H₂O₁₄PdS₄ in No. 14 by r²SCAN+rVV10 shifted to the HSE06 gap → n (λ = 589 nm, E at 9° to c) 1.67, n_b(589 nm) 1.69, index of refraction at 589 nm approximately perpendicular to the bc-plane 1.70